{"compound": "CuGeMnNiO6", "space_group": "R3, rhombohedral", "method": "optPBE-vdW", "remark": "not the ground state; doubtful: it includes the strain energy of another functional's geometry", "energy of mixing from CuNi2GeO6 and CuMn2GeO6 in the R3 structure [meV/atom]": -28.11}